DFT results

When Nb₈GaC₄ [C2/m] is calculated with r2SCAN meta-GGA, the net magnetic moment μ is 0.00 μ_B/atom.

We ran r²SCAN+rVV10 on Zn₃In₂Te₆ [R3] and found that its shear modulus μ is 19 GPa and its E is 50 GPa.

When breathing pyrochlore LiInCr₄S₈ is calculated with r2SCAN meta-GGA, the theoretical electronic band gap is 0.97 eV.

We ran r2SCAN meta-GGA on Sc₃SiS₂ [Immm] and found that its atomic volume is 18.7 A^3/atom.